Calculated properties

Hf$_{0.5}$Zr$_{0.5}$O$_2$:Ga (6.25 cat%) in the monoclinic P21/c phase with compensating V_O on 1.56% of sites, epitaxially strained to the (001) plane of the polar phase at -2% biaxial strain, in its own lowest-energy orientation, single Hf$_{15}$Zr$_{15}$Ga$_2$O$_{63}$ SQS
functional: DFT-PBEsol
remark: not checked against measurements
computed band gap (counting any defect levels): 3.68 eV

4H-SiC, pair made of an As atom occupying a Si lattice site and a C vacancy, 4H polytype, charge 0, spin 1/2, on the hexagonal site of Si and the quasi-cubic site of C, about Cs symmetry, nucleus: Si with 3 C at 1.87 to 1.98 Å, 3.04 Å from the atom with the most spin, mean of 2 alike
functional: DFT-HSE06
net spin on the atom (in its Voronoi cell): 0.077 electrons
net s spin on the atom (in its PAW sphere): 0.004 electrons
net p spin on the atom (in its PAW sphere): 0.009 electrons
net d spin on the atom (in its PAW sphere): 0.011 electrons

bare GaN(11-20), reaction N2H4(g) → N2H3* + H* (dissociative adsorption; N2H3 goes to the Ga atom and H to the N atom) at two bonded surface atoms (bare Ga and bare N), calculated in a cell of 1.14 square nanometers
functional: r²SCAN+rVV10
remark: this method missed its lab check on barriers
activation barrier (from the adsorbed state): 1.68 eV
transition-state energy (relative to the separated reactants): -0.47 eV
reverse barrier: 1.65 eV

thermal atomic layer deposition of CoSi from sequential pulses of cyclopentadienylcobalt dicarbonyl and SiH$_3$CH$_3$ on the Co/Si-terminated CoSi(100) surface, doses: 10 Pa for 2 s then 100 Pa for 10 s, with 5 s purges
functional: a mean-field microkinetic model on RPBE//rev-vdW-DF2 (worse than guessing on published processes)
remark: this model missed its lab check; growth from the precursor alone may be false; the model has no sink for the precursor's carbon, so any that stays limits growth; no growth of CoSi, with solid C favoured; that may be false, as this functional puts deposition too far uphill
net Co growth per cycle (300 °C): 0.099 atoms/nm²
net Si growth per cycle (300 °C): 0.20 atoms/nm²

gaseous InMe(NH2), name: amido(methyl)indium
functional: binary-encounter-Bethe (BEB) theory on Hartree-Fock orbitals with an ωB97M-V threshold
remark: not checked against measurements
total electron-impact ionization cross section at 50 eV: 9.48 Å²
total electron-impact ionization cross section at 70 eV: 9.99 Å²
total electron-impact ionization cross section at 100 eV: 9.74 Å²
total electron-impact ionization cross section at 200 eV: 7.87 Å²
total electron-impact ionization cross section at 500 eV: 4.77 Å²
total electron-impact ionization cross section at 1000 eV: 2.94 Å²

*C$_2$H$_6$ → *C$_2$H$_5$ + *H over Ir(211)
functional: rev-vdW-DF2
remark: this method missed its lab check
activation barrier from the adsorbed reactant: 0.23 eV
energy of the transition state relative to the gas-phase reactant: -0.15 eV

perovskite SrTiO3 with 7 Zr for Ti in 8 formula units, one quasi-random cell, stress-free, space group P-1, pseudocubic axes a ≤ b ≤ c, single domain at 0 K and fixed strain
functional: DFT (LDA)
remark: the same calculation in r2SCAN+rVV10 missed its lab check; omits the quantum motion that keeps real SrTiO3 non-polar
mean static permittivity: 55.2
static permittivity along a: 57.8
static permittivity along b: 57.1
static permittivity along c: 50.7

HNEt2 adsorbed on bare cubic TaN(100), distorted, coverage 0.65 per nm², intact
functional: rev-vdW-DF2
remark: the same calculation in r2SCAN+rVV10 missed its lab check; the thin slab distorts; the surface is metastable, as it has a lower form
adsorption energy (negative if bound): -1.42 eV

O on N's site in a stack of monoclinic HfO2(001) between TaN(001) electrodes, in the electrode's outer plane at interface 1, at a site bonded to 5 Ta, 7.5×10¹³ per cm²
functional: DFT-HSE06
remark: one site in one model; unstable Bader basins
Bader charge of the O atom: -1.40 e

Ar + Sr system (two neutral atoms in free space), energies in the center-of-mass system, collision at zero impact parameter, lowest state found
functional: scalar-relativistic LDA
remark: not checked against measurements
distance of closest approach (at 1 eV): 2.374 Å
distance of closest approach (at 3 eV): 2.077 Å
distance of closest approach (at 10 eV): 1.747 Å
distance of closest approach (at 30 eV): 1.430 Å
distance of closest approach (at 100 eV): 1.083 Å
distance of closest approach (at 300 eV): 0.804 Å

Ni adatom on Al/Ni-terminated D513 Ni2Al3(11-20), ideal bulk termination
functional: DFT-r2SCAN
remark: not checked against measurements; uses lower magnetic states in which it wasn't relaxed; this ideal face wouldn't be stable in equilibrium
Vineyard attempt frequency (along [001]): 17 THz
magnitude of the saddle's imaginary frequency (along [001]): 1.9 THz

SiH adsorbed on Mo(321)
functional: rev-vdW-DF2
remark: some starts fell apart, so it may be short-lived
shortest bond from adsorbate Si to surface Mo: 2.52 Å
shortest bond from adsorbate H to surface Mo: 1.91 Å
Si-H bond length within the adsorbate: 1.67 Å

amorphous HfO$_2$ with 6.7×10¹⁴ OH/cm², reaction RuCp2 → Ru(C5H5)* + C5H5* (RuCp2 = bis(cyclopentadienyl)ruthenium), 1.19 nm² periodic slab, gas held at 10 Pa
functional: transition-state theory on ωB97M-V//r²SCAN+rVV10
remark: r2SCAN+rVV10 missed its lab check on sticking probabilities; a higher saddle may lie on the way; a lower path may exist; crowded by its periodic images; one patch of a glass that a learned potential made; the saddle covers only part of the step; the saddle may be that of another motion; with estimated vibrations
log10 of the rate constant of the reaction from the adsorbed state in s⁻¹ (250 °C): -15.6

c-Si, pair made of a substitutional N atom and a vacancy, charge 0, spin 1/2, about Cs symmetry, nucleus: Si with 4 Si at 2.36 Å, 5.92 Å from the atom with the most spin, mean of 2 alike
functional: DD-PBE0 on HSE06 geometries
net spin on the atom (in its Voronoi cell): 0.017 electrons

pristine W(110), reaction Ru(tmm)(CO)3 → Ru(tmm)(CO)3* (between the inhibitors; Ru(tmm)(CO)3 = tricarbonyl(trimethylenemethane)ruthenium) at a full inhibitor layer of butanal (bound by butanal → C4H7O* + ½ H2; 4.0 per nm²), less one molecule per cell,, 1.48 nm² periodic slab, gas held at 10 Pa
functional: transition-state theory on rev-vdW-DF2//r²SCAN+rVV10
remark: not checked against measurements; from a constrained structure, not a true saddle; the inhibitors move aside, over an unknown barrier; the top may be a constrained point on the way into the layer; with estimated vibrations
log10 of the net rate per site in s⁻¹, ignoring competing reactions (150 °C): -7.9
log10 of the net rate per site in s⁻¹, ignoring competing reactions (250 °C): -7.1
log10 of the net rate per site in s⁻¹, ignoring competing reactions (350 °C): -6.4

lutetium-doped wurtzite Al$_{0.67}$Sc$_{0.33}$N (12.5% of cation sites), 0 GPa, Al$_{26}$Sc$_{16}$Lu$_6$N$_{48}$ quasirandom supercell, single configuration, one polar domain
functional: DFT-PBEsol
remark: not checked against measurements
piezoelectric constant e33: 3.22 C/m²
piezoelectric constant e31: -0.85 C/m²
piezoelectric constant e15: -0.19 C/m²
piezoelectric constant e31,f of a clamped film: -3.71 C/m²

freestanding Hf$_{0.5}$Zr$_{0.5}$O$_2$ membrane with (011) faces and 12 cation layers, derived from the polar oIII polymorph (Pca2_1), polar axis along c, alternating Hf and Zr planes, 3 H$_2$O adsorbed on each surface and 1 H⁺ transferred from the positive to the negative surface per 37 Å² cell
functional: r²SCAN+rVV10
remark: not checked against measurements
change from the bulk in the spacing between cation layers 1 and 2 (counted from the polarization's positive face): -7.2 %
change from the bulk in the spacing between cation layers 2 and 3 (counted from the polarization's positive face): 3.1 %
change from the bulk in the spacing between cation layers 3 and 4 (counted from the polarization's positive face): -1.0 %
change from the bulk in the spacing between cation layers 4 and 5 (counted from the polarization's positive face): 0.4 %
change from the bulk in the spacing between cation layers 5 and 6 (counted from the polarization's positive face): -0.3 %
change from the bulk in the spacing between cation layers 6 and 7 (counted from the polarization's positive face): 0.1 %

low-density amorphous InGaZnO$_4$ (5.24 g/cm³), Ga atom (bonded to 4 O; 3.48 Å from the defect) at interstitial H (charge +1; as a hydroxyl; nearest metals Ga at 2.4 Å, Ga at 2.5 Å, Ga at 2.5 Å, Ga at 2.6 Å and Zn at 2.8 Å)
functional: DFT-r2SCAN
remark: such values missed their lab check; a learned potential made the glass; the sign means little, as η is near 1
quadrupole coupling C_Q of ⁷¹Ga: -19.5 MHz
field-gradient asymmetry η: 0.94

gaseous CrO2Br⁻, triplet, anion of: bromodioxochromium
functional: ωB97M-V//ωB97X-D3(BJ)
remark: the singlet is spin-contaminated, so the true gap is probably about twice this
electronic energy of the singlet relative to the triplet: 0.36 eV

the aqueous oxidation of the Ge-Si bond of GeH2(SiH3)-SiH3 (a cluster model of SiGe) by HO2⁻, no further explicit waters, etchant at 1 mol/L, multistep oxidation
functional: LC-ωPBE-D3(BJ)/SMD//B3LYP-D4
remark: this method missed its lab check; with so few waters the separated reactants lie too high, so the etchant seems too reactive
Gibbs energy of the reactant complex relative to the separated reactants (25 °C): 26.6 kJ/mol
Gibbs energy of the first transition state relative to the separated reactants (Si-O forms, 25 °C): 31.7 kJ/mol
Gibbs energy of the intermediate relative to the separated reactants (with the bond whole, 25 °C): -7.2 kJ/mol
Gibbs energy of the second transition state relative to the separated reactants (Ge-O forms, Ge-Si breaks and O-O breaks, 25 °C): 36.7 kJ/mol
Gibbs energy of the product complex relative to the separated reactants (25 °C): -419.9 kJ/mol

gas-phase dissociative ionization e⁻ + MoCl(OMe) → MoCl + OCH3⁺ (rearranged) + 2 e⁻
functional: B2GP-PLYP-D3(BJ)//ωB97X-D3(BJ)
remark: not checked against measurements
thermochemical threshold energy at 0 K: 10.84 eV

gas-phase ion-pair formation e⁻ + AlMeCl2 → AlMeCl⁺ + Cl⁻ + e⁻
functional: CCSD(T)//ωB97X-D3(BJ)
remark: not checked against measurements
thermochemical threshold energy at 0 K: 8.54 eV

TiN(111)–orthorhombic Hf$_{0.5}$Zr$_{0.5}$O$_2$–TiN(111) sandwich structure with its oxygen content raised by 5.6 atoms/nm², Ti atom (bonded to 1 O at 2.00 Å and 6 N at 2.12 to 2.23 Å; bonded to the added O; 2.5 Å into the electrode from the electrode's outer plane that the polarization points away from) at interstitial O (2.6 Å into the electrode from the electrode's outer plane that the polarization points towards) in a stack
functional: LAK ΔSCF on r²SCAN geometries
remark: atoms' shifts narrowly missed their lab check; one small model of the interface; the oxide has a head-to-head domain wall
core-level Ti 2p binding-energy shift (relative to the same atom without the defect): 0.35 eV

electron-induced cleavage of a free Ir(CO)$_4$ molecule into neutral Ir(CO)$_3$, the CO⁺ fragment ion and 2 outgoing electrons
functional: B2GP-PLYP-D3(BJ)//ωB97X-D3(BJ)
remark: not checked against measurements
thermochemical threshold energy at 0 K: 15.45 eV